Calculated properties

Compound & Space group & Theory & Remark & Net magnetic moment [μB per atom] \\
\hline
Cu8GdLiMg2Se12Si4Te4 & No. 6 & HSEsol & the magnetic order is undecided & 0.00 \\